Simulation summary

DFT-HSE06 run on monoclinic ZrO2, Sc–Ga defect pair (Sc_Zr–Ga_Zr) finished: metastable transition level above valence band (-1/-2) = 1.09 eV, metastable transition level below conduction band (-1/-2) = 4.11 eV
DFT-HSE06 run on HfO2 (Pca21), Mg on Hf's site next to Mg on Hf's site (remark: the host may rearrange around Mg_Hf–Mg_Hf(0)) finished: metastable transition level above valence band (0/-1) = 1.50 eV, metastable transition level below conduction band (0/-1) = 4.58 eV
DFT-HSE06 run on beta-SiC, H–vacancy defect pair (H_i–V_C) (remark: the atom fills the vacancy) finished: metastable transition level above valence band (+3/+2) = 0.99 eV, metastable transition level below conduction band (+3/+2) = 1.23 eV
DFT-HSE06 run on wurtzite AlN (P63mc), B on Al's site next to Ge on Al's site finished: metastable transition level above valence band (+1/0) = 4.89 eV, metastable transition level below conduction band (+1/0) = 0.71 eV, metastable transition level above valence band (0/-1) = 4.06 eV, metastable transition level below conduction band (0/-1) = 1.54 eV
DFT-r2SCAN run on quartz (SiO2) (P3221), Hf–C defect pair (Hf_Si–C_Si) (remark: C_Si–Hf_Si(-2) can rearrange into a lower defect; C_Si–Hf_Si(-2) has rearranged away from the named sites; the host may rearrange around C_Si–Hf_Si(-2); C_Si–Hf_Si can rearrange into a lower defect) finished: metastable transition level above valence band (-1/-2) = 5.78 eV
DFT-HSE06 run on theta-Al2O3, vacancy–Ga defect pair (V_O–Ga_Al) (remark: Ga_Al–v_O(+2) has rearranged away from the named sites) finished: metastable transition level above valence band (+2/+1) = 2.86 eV, metastable transition level below conduction band (+2/+1) = 3.70 eV
DFT-HSE06 run on alpha-Ge, O–Bi defect pair (O_i–Bi_Ge) (remark: the host may rearrange around Bi_Ge–O_i(-1)) finished: metastable transition level above valence band (0/-1) = 0.36 eV, metastable transition level below conduction band (0/-1) = 0.39 eV
PBE0 run on hexagonal La2O3 (P-3m1), Al–Al defect pair (Al_La–Al_La) finished: metastable transition level above valence band (0/-1) = 5.60 eV
DFT-r2SCAN run on monoclinic Ga2O3, Hf–C defect pair (Hf_Ga–C_O) (remark: the host may rearrange around C_O–Hf_Ga(+3)) finished: metastable transition level above valence band (+4/+3) = 0.88 eV
PBE0 run on ordered Hf0.5Zr0.5O2 (Pc), Hf-site Ta, an ordered alloy finished: metastable transition level above valence band (-1/-2) = 5.63 eV
DFT-HSE06 run on Si2N2O (Cmc21), Al on Si's site next to a vacancy of N (remark: Al_Si–v_N(+2) can rearrange into a lower defect; Al_Si–v_N can rearrange into a lower defect) finished: metastable transition level above valence band (+2/+1) = 1.36 eV, metastable transition level below conduction band (+2/+1) = 5.25 eV
DFT-HSE06 run on zinc-blende GaAs, O–O defect pair (O_As–O_As) finished: metastable transition level above valence band (+2/+1) = 0.55 eV, metastable transition level below conduction band (+2/+1) = 0.80 eV